Computed values

At the LDA level, PtNiMg<sub>4</sub>S<sub>8</sub> (C2/m, no. 12) (-0.8% uniaxial strain along [100]) (remark: doubtful: the average over energy may be far from the value at the Fermi level itself, and can even change the other way) shows an electronic DOS in a window of about ±0.4 eV centered on the Fermi energy of 0.405 states/eV per atom.
According to PBEsol, Cr<sub>6</sub>Fe<sub>7</sub> (R-3m, no. 166) (+2% biaxial strain in the (0001) plane, other dimensions held) (remark: doubtful) has a magnetic moment of 0.27 Bohr magnetons per atom.